DFT results

Within r2SCAN, interstitial fluorine in a stack of amorphous Al2O3 sandwiched between Ru(0001) electrodes (interface 2, 3.5 Å on the electrode side, density per area 10.5×10¹³ cm⁻²) (remark: one site in one model) is found to have a nearest-neighbour distance of the F atom (F–Ru) of 1.960 Å and a net atomic charge of F from Bader analysis of -0.70 e.